Computed values

Task: estimate the r²SCAN+rVV10 result for a top Mg atom (originally bonded to 5 Cl) on MgCl2(10-14) (1.56 nm² cell).
Answer: Bader partial charge on the magnesium atom 1.74 e and d_min(Mg–surface) 2.39 angstrom